Simulation summary

We ran PBE on hexagonal SrGaSi (P-6m2) and found that its energy of formation is -0.46 eV/atom.
We ran r2SCAN on hexagonal NaSc2TaC2 (P6_3/mmc) and found that its energy of formation is -0.55 eV/atom.